We ran ωB97M-V//PBE0-D3(BJ) on the gas-phase reaction Pt(PF3)4 → Pt(PF3)3 + PF3 (remark: not checked against measurements) and found that its Gibbs free energy of reaction at 500 K and 1 bar is 10 kJ/mol and its Gibbs free energy of reaction at 700 K and 1 bar is -33 kJ/mol. We ran ωB97M-V//PBE0-D3(BJ) on the gas-phase reaction Fe(CO)4(CNMe) → Fe(CO)3(CNMe) + CO (CNMe: methyl isocyanide) (remark: this method missed its lab check; unsure, as CCSD(T) disagrees; a ground state's spin is unsure) and found that its Gibbs free energy of reaction at 500 K and 1 bar is 35 kJ/mol and its Gibbs free energy of reaction at 700 K and 1 bar is -4 kJ/mol. We ran ωB97M-V//PBE0-D3(BJ) on the gas-phase reaction [Mg(Me-amd)2]2 → 2 Mg(Me-amd)2 (Me-amd: N,N'-dimethylacetamidinato) (remark: not checked against measurements) and found that its Gibbs free energy of reaction at 500 K and 1 bar is 37 kJ/mol and its Gibbs free energy of reaction at 700 K and 1 bar is -3 kJ/mol. When the gas-phase reaction HfCl3(NHEt) → HfCl3(NH2) + C2H4 is calculated with ωB97M-V//PBE0-D3(BJ) (remark: not checked against measurements), the Gibbs free energy of reaction at 500 K and 1 bar is -11 kJ/mol.